AlGaN4Sc2 (P-1, no. 2), P-1 order with 60% unlike pairs by PBE => ΔE relative to the Cm configuration -0.604 meV atom⁻¹
AlAs2Ga (Pmc2_1, no. 26) by LDA => ΔE relative to the Cm configuration 0.637 meV atom⁻¹
BiGe2SbTe5 (P1, no. 1), P1 order with 67% unlike pairs by HSE06 (remark: doubtful: it includes the strain energy of another functional's geometry) => ΔE relative to the Cm configuration -5.271 meV atom⁻¹
Ge2Sb2Te5 (P-1, no. 2), P-1 order with 50% unlike pairs by PET-MAD-S 1.6 (machine-learned potential) => ΔE relative to the Cm configuration -0.949 meV atom⁻¹